Computed values

| Formula | Symmetry | Functional | Colour CIELAB (L*) | Colour CIELAB (a*) | Colour CIELAB (b*) | Colour CIELAB (C*) |
|---|---|---|---|---|---|---|
| tetragonal CaZrPt2 | P4/mmm | DFT (r2SCAN) | 75 | 6 | 4 | 7 |
| trigonal WCoP8 | P-31c | DFT (r2SCAN) | 75 | 1 | 1 | 1 |
| orthorhombic YSc | Pmma | DFT (r2SCAN) | 78 | 2 | -4 | 4 |
| La3HfPd12 | P4/mmm | DFT (r2SCAN) | 79 | -3 | 2 | 4 |